Simulation summary

Task: estimate the r²SCAN+rVV10 result for C18H18O2 (P-1).
Answer: m_e* 6.40 m_e

Task: estimate the r²SCAN+U result for Fe2TiO5 (Cmc21).
Answer: maximum spin moment within an atomic sphere 3.89 μ_B and ΔE (lowest non-altermagnetic order minus lowest altermagnetic order) -81 meV per magnetic atom